The reaction Mo(PhEt)2 → C16H19Mo* + H* (by C-H scission; Mo(PhEt)2 = bis(ethylbenzene)molybdenum) at a full inhibitor layer of bis(dimethylamino)dimethylsilane (bound by SiMe2(NMe2)2 → SiC6H17N2* + ½ H2; 2.0 per nm²), less one molecule per cell, on bare Mo(110) surface (1.54 nm² surface unit cell) was studied in r²SCAN+rVV10 (remark: a spectator ligand has slipped on or left its metal), where its qB(reacting Mo, TS) from Bader charge analysis equals 0.00 e, its qB(reacting C, TS) from Bader charge analysis equals -0.34 e and its qB(reacting H, TS) from Bader charge analysis equals -0.15 e.

Within r²SCAN+rVV10, the reaction O-MoCl4* + HCOOH → O-MoCl3(O2CH)* + HCl (co-reactant's ligand exchange; following O-H* + MoCl5 → O-MoCl4* + HCl; the grafted Mo is bonded to one O of the surface) on OH-terminated α-cristobalite SiO2(101), 4.9 single SiOH/nm² (surface cell area 1.63 nm²) is found to have a net charge of the reacting Mo atom from Bader analysis of the transition state of 2.34 e, a net charge of the reacting Cl atom from Bader analysis of the transition state of -0.27 e and a net charge of the reacting H atom from Bader analysis of the transition state of 0.38 e.